First-principles data

ordered KTa0.5Nb0.5O3 in R3m by RPBE → effective mass of electrons 0.79 mₑ
Sn2AlLiO6 in R3, ε_biax = +1.2% in the (0001) plane by PBEsol → effective mass of electrons 0.29 mₑ
ordered Ge0.25Si0.75O2 in P-4m2, at 9 gigapascals by rev-vdW-DF2 → effective mass of electrons 1.48 mₑ
Zr2HfSiO8 in P-4m2 by PBE → effective mass of electrons 0.41 mₑ
LiSbF6 in R-3 by PBE → effective mass of electrons 1.02 mₑ
ScSi2NbO8 in I-4m2 by LDA → effective mass of electrons 1.89 mₑ
ordered Cd0.125Zn0.875Te in R3m, (0001) plane strained biaxially by +2%, remaining dimensions unchanged by PBE+D4 → effective mass of electrons 0.07 mₑ
ordered CuIn0.5Al0.5O2 in P2/m by PBEsol → effective mass of electrons 0.56 mₑ